With DFT-PBEsol, we obtain for monoclinic ordered Si0.375Ge0.625 (Cm) a mean distance d_avg of the 4 nearest atoms from the Si site of 2.397 Å.